DFT results

1. tetragonal Zn2GeSiAs4 in I-42m: DFT-r2SCAN volume per atom 22.0 Å3/atom
2. monoclinic MgMnF4 in P21/c: r²SCAN+U and HSE06 static dielectric constant 6.5